Within r2SCAN molecular dynamics, one impact of a neutral 25 eV Ar atom on clean Si(100) (p(2×2), buckled dimers) (30° from the surface normal, b = 0.69 Å from Si (at the top) and b = 1.27 Å from Si (1.4 Å below top), T<sub>slab</sub> = 0 K, depth below the uppermost host atom, negative above) (remark: one trajectory, not a mean) is found to have a kinetic energy of the target slab 470.5 fs into the simulation of 6.12 eV.
Within r2SCAN molecular dynamics, one impact of a neutral 15 eV Ar atom on pristine (100) facet of MgO (incident along the normal, aimed at a point 0.1 Å from the middle of the widest gap between the top atoms, on a line that passes 1.40 Å from O at the top and 1.45 Å from Mg at the top, slab at 0 K, depths below the host's highest atom, negative above it) (remark: the total energy wasn't well conserved; one trajectory, not a mean) is found to have a kinetic energy of the target slab 1.3 fs into the simulation of 0.00 eV, a kinetic energy of the target slab 8.9 fs into the simulation of 0.00 eV, a kinetic energy of the target slab 16.6 fs into the simulation of 0.00 eV, a kinetic energy of the target slab 24.4 fs into the simulation of 0.06 eV, a kinetic energy of the target slab 33.3 fs into the simulation of 1.30 eV and a kinetic energy of the target slab 35.6 fs into the simulation of 2.19 eV.